* rhombohedral Pt₆Al₈Si (platinum aluminum silicide) [R-3, no. 148]: GGA-PBEsol bulk modulus K 170 GPa
* monoclinic Sc₆S₅ (scandium sulfide) [C2/m, no. 12]: PET-OMAD-S (machine-learned potential) bulk modulus K 103 GPa
* tetragonal Ag₂ZnAsS₄ [I-4, no. 82]: PET-MAD-S 1.6 (machine-learned potential) bulk modulus K 57 GPa
* tetragonal MnPd₄Al₅ intermetallic [P4/mmm, no. 123]: SevenNet-0 (machine-learned potential) bulk modulus K 135 GPa
* monoclinic Hf₂TaS₄Se₂ [C2/m, no. 12]: rVV10 bulk modulus K 39 GPa
* monoclinic Sr₄Al₂Ge₂AsP [Pm, no. 6]: GGA-PBEsol bulk modulus K 34 GPa
* cubic Pb₃SnO (lead tin oxide) [Pm-3m, no. 221]: GGA-PBEsol bulk modulus K 62 GPa
* monoclinic Al₄As₃Sb [Cm, no. 8]: PET-OMAD-S+D3(BJ) (machine-learned potential) bulk modulus K 67 GPa
* orthorhombic CoNi₅Cu₁₀ intermetallic [Cmmm, no. 65]: PET-OMat-S (machine-learned potential) bulk modulus K 165 GPa
* orthorhombic CoGa₂ intermetallic [Cmcm, no. 63]: GGA-PBEsol bulk modulus K 146 GPa
* Ba6Se5 [C2/m]: PET-OMAD-S (machine-learned potential) bulk modulus K 30 GPa
* cubic HfSb (hafnium antimonide) [P2₁3, no. 198]: HSE bulk modulus K 120 GPa
* trigonal AsS₂ [P-3m1, no. 164]: r²SCAN+D3(BJ) bulk modulus K 45 GPa
* monoclinic Sr₄Ir₂NiPtGa₈ [Cm, no. 8]: PET-OMat-S (machine-learned potential) bulk modulus K 59 GPa
* tetragonal K₂AuBr₄ (potassium gold bromide) [P4/mmm, no. 123]: GGA-PBEsol bulk modulus K 13 GPa
* tetragonal Pt₂Pd₁₂CdAg intermetallic [I4/mmm, no. 139]: MACE-MPA-0 (machine-learned potential) bulk modulus K 149 GPa
* tetragonal Rb₂MnF₅ (rubidium manganese fluoride) [P4/mmm, no. 123]: r²SCAN (remark: not the ground state) bulk modulus K 25 GPa
* orthorhombic MnCo₂Ga₈ intermetallic [Cmmm, no. 65]: PET-OMat-S (machine-learned potential) bulk modulus K 80 GPa
* LaNi3PtGa6 [Amm2]: r²SCAN bulk modulus K 130 GPa
* triclinic W₂Sn₂Te₃S₅ [P1, no. 1]: r²SCAN+rVV10 (remark: doubtful: the cells may differ in a second way, such as a distortion that only some of them made, so their differences needn't come from the stated change) bulk modulus K 30 GPa
* monoclinic At₂Br₅Cl [Cm, no. 8]: rVV10 bulk modulus K 18 GPa
* rhombohedral RbTlI₂ (rubidium thallium iodide) [R3m, no. 160]: GGA-PBEsol bulk modulus K 14 GPa
* KInO2 [P63/mmc]: GGA-PBEsol bulk modulus K 95 GPa
* HfTiMnRh [P4mm]: PET-OMat-S (machine-learned potential) bulk modulus K 176 GPa